With r2SCAN+rVV10, we obtain for the (0001) surface of Sb2SiTe4 (R-3m) a surface energy of 0.16 J/m2.
With HSE, we obtain for Mg2ZnO3 (Cmc2_1, no. 36) an energy relative to competing phases of 57 meV/atom.
With HSE, we obtain for Ga2SiSe (I-42d) a HSE06 hole complexity factor of 1.1, a HSE06 hole effective mass along the lightest direction of 0.57 m₀, a maximum effective mass of holes over all directions with the HSE06 hybrid functional of 0.70 m₀, a HSE06 minimum direct VB1–VB2 splitting near the VBM of 0.04 eV, an assured hole complexity factor calculated with the HSE06 hybrid functional of 1.1 and an assured HSE06 hole DOS effective mass of 0.66 m₀.
Calculations on Pt5Ge2 (P4/mmm, no. 123) with r²SCAN yield an atomic volume of 15.8 Å^3/atom.